Simulation summary

α-AlF3(01-12) with one added AlF3 unit, reaction Al* + 3 F* + H2O(g) → AlF2(OH)(g) + HF(g) at the added Al atom (originally bonded to 5 F), 1.92 nm² cell | r2SCAN+rVV10 (remark: this method missed its lab check on which materials etch) | overall reaction energy per atom removed 3.96 eV
amorphous ZrF4, reaction Zr* + 4 F* + 2 Si(CH3)3(OCH3)(g) → Zr vacancy + ZrF2(OCH3)2(g) + 2 SiF(CH3)3(g) at a top Zr atom (originally bonded to 6 F), 1.39 nm² cell | HSE06-D3(BJ)//r2SCAN+rVV10 (remark: r2SCAN+rVV10 missed its lab check on which materials etch; one site of one small amorphous model) | overall reaction energy per atom removed 2.45 eV
ZrO2(-111) (monoclinic, fluorinated surface, 18.0 F/nm²), reaction Zr* + 4 F* + Si(CH3)3(OCH3)(g) → Zr vacancy + ZrF3(OCH3)(g) + SiF(CH3)3(g) at a top Zr atom (originally bonded to 6 F; already out on the surface, 6.4 Å from its lattice site), in a rebuilt form of the surface, 1.33 nm² cell | ωB97M-V//r2SCAN+rVV10 (remark: r2SCAN+rVV10 missed its lab check on which materials etch; the surface has many rebuilt forms, and lower ones may exist; the surface is metastable, as it has a lower form) | overall reaction energy per atom removed 2.37 eV
ScF3 in its bulk form (Pm-3m), etch reaction ScF3(s) + 3 CH3SH(g) → Sc(SCH3)3(g) + 3 HF(g) | r2SCAN+rVV10 | overall reaction energy per atom removed 6.56 eV